Calculations on mercurous fluoride in I4/mmm (external pressure of 1.5 GPa) with PET-OMat-S+D3(BJ) (machine-learned potential) (remark: without LO-TO splitting) yield a highest Γ-point phonon frequency of 321 cm⁻¹.

Calculations on ZrCoNi in Cmcm with PBEsol (remark: without LO-TO splitting) yield a highest Γ-point phonon frequency of 288 cm⁻¹.

Calculations on PuRh3 in Pm-3m (+1.2% biaxial strain in the (111) plane) with r2SCAN (remark: without LO-TO splitting) yield a highest Γ-point phonon frequency of 179 cm⁻¹.

Calculations on Mn13Sn3 in Pm-3m with PET-OMat-S (machine-learned potential) (remark: without LO-TO splitting) yield a highest Γ-point phonon frequency of 283 cm⁻¹.

Calculations on KLiWO4 in I-4 with PET-OMAD-S (machine-learned potential) (remark: without LO-TO splitting) yield a highest Γ-point phonon frequency of 930 cm⁻¹.

With PBEsol, we obtain for LiZrRhSi in F-43m (remark: without LO-TO splitting) a highest Γ-point phonon frequency of 434 cm⁻¹.

Calculations on Rh4CuZnGa2 in P4/mmm with PET-MAD-S 1.6 (machine-learned potential) (remark: without LO-TO splitting) yield a highest Γ-point phonon frequency of 257 cm⁻¹.

With EAM (force field), we obtain for NiCu5Pd3 in Imm2 (remark: without LO-TO splitting) a highest Γ-point phonon frequency of 223 cm⁻¹.

Calculations on C34H42N6NiS4 in P-1 (external pressure of 1.5 GPa) with rVV10 (remark: doubtful: the cell isn't fully relaxed; without LO-TO splitting) yield a highest Γ-point phonon frequency of 3162 cm⁻¹.

With SevenNet-0 (machine-learned potential), we obtain for HfZr3TiO10 in R3m (remark: without LO-TO splitting) a highest Γ-point phonon frequency of 669 cm⁻¹.

Calculations on HgPb4Se4Te in I4mm with PET-OMat-S (machine-learned potential) (remark: without LO-TO splitting) yield a highest Γ-point phonon frequency of 155 cm⁻¹.

With PET-OMat-S+D3(BJ) (machine-learned potential), we obtain for ZrSnTe4 in Cmc21 (remark: without LO-TO splitting) a highest Γ-point phonon frequency of 218 cm⁻¹.

With PBEsol, we obtain for MgHgZnS3 in P3m1 (remark: without LO-TO splitting) a highest Γ-point phonon frequency of 361 cm⁻¹.

Calculations on In3Al2P4As in R3m with SevenNet-0 (machine-learned potential) (remark: without LO-TO splitting) yield a highest Γ-point phonon frequency of 399 cm⁻¹.

Calculations on ZrPt5Cu2 in I4/mmm with SevenNet-l3i5 (machine-learned potential) (remark: without LO-TO splitting) yield a highest Γ-point phonon frequency of 199 cm⁻¹.

With PBEsol+U, we obtain for a free-standing 2D crystal of zinc chloride (both in-plane lattice constants changed by +0.75%) (remark: without LO-TO splitting) a highest Γ-point phonon frequency of 275 cm⁻¹.

With LDA, we obtain for KInO2 in R-3m (remark: without LO-TO splitting) a highest Γ-point phonon frequency of 524 cm⁻¹.

Calculations on TiMo2Ni in R-3m with PET-OMat-S (machine-learned potential) (remark: without LO-TO splitting) yield a highest Γ-point phonon frequency of 259 cm⁻¹.

With rigid-ion Morse (force field), we obtain for calcium zirconate in R-3c (remark: without LO-TO splitting) a highest Γ-point phonon frequency of 928 cm⁻¹.

With PET-OMat-S (machine-learned potential), we obtain for MoAu3Ni in C2/c (remark: without LO-TO splitting) a highest Γ-point phonon frequency of 199 cm⁻¹.

Calculations on NpP in P63/mmc with PBEsol (remark: without LO-TO splitting) yield a highest Γ-point phonon frequency of 269 cm⁻¹.

With PET-MAD-S 1.6+D3(BJ) (machine-learned potential), we obtain for CaSbTe2F in P4/nmm (remark: without LO-TO splitting) a highest Γ-point phonon frequency of 291 cm⁻¹.

Calculations on Sc9Al3O2 in P-3m1 with MACE-MPA-0 (machine-learned potential) (remark: without LO-TO splitting) yield a highest Γ-point phonon frequency of 399 cm⁻¹.

Calculations on Ta2WAl in P4/mmm with LDA (remark: without LO-TO splitting) yield a highest Γ-point phonon frequency of 311 cm⁻¹.